formula; space group; system; theory; remark; result
Ti4IrCo; P4/mmm; (110) surface, 8.5 Å film; r²SCAN+rVV10; -; calculated energy gap 0.00 eV
orthorhombic MoWRu4Ni4 intermetallic; No. 38; -; PBEsol; -; "N(E) within ~0.4 eV of EF 1.224 states/eV per atom; modulus of rigidity (Hill average) 117.2 GPa; VRH-averaged elastic modulus E 309.0 GPa; Γ-point frequency of the computational cell's topmost phonon branch 254.9 cm⁻¹; mixing enthalpy with respect to I4mm MoRu2Ni2 and I4mm WRu2Ni2 -0.990 meV atom⁻¹; Poisson's ratio from the Hill-averaged bulk and shear moduli 0.319"
monoclinic AgSn2As3 (silver tin arsenide); No. 9; Sn-site In (site 2 of 2), 1-in-12 replacement; optB88-vdW; doubtful: it includes the strain energy of another functional's geometry; substitution energy -0.12 eV
Fr2Sb3; Fmmm; -; HSE06; doubtful; electron effective mass 1.42 m0